formula & symmetry & method & remark & bulk modulus B_0 [GPa] \\
\hline
AlCu3Ti2 & P63/mmc, hexagonal & EAM (force field) & - & 106 \\
Au6CuAl2 & Fmmm & DFT-PBEsol & - & 157 \\
Ba2HgO2Br2 & C2/m & DFT-PBEsol & - & 38 \\
Mo6Nb2Ti & P-1, triclinic & SevenNet-l3i5 (machine-learned potential) & - & 218 \\
Pt3Rh & Fmmm, orthorhombic & DFT-PBEsol & - & 291 \\
Co3NiRh2 & C2/m, monoclinic & DFT-r2SCAN & doubtful & 223 \\
TaSn2S3Se3 & P3m1 & HSE06+D3(BJ) & - & 47 \\
PtS4Se2SnTi & Cm, monoclinic & PET-OMat-S+D3(BJ) (machine-learned potential) & doubtful: it relaxed to a cell whose proportions differ from the given one's by over 8% & 45 \\